formula	space group	functional	result
BaSr₅Zn₆(CN₂)₁₂	C222	HSEsol	magnetic moment 0.0 μB per atom
Cs₂LiAsO₃	P2₁/m	r²SCAN	modulus of rigidity 10 GPa; Young's modulus of elasticity 27 GPa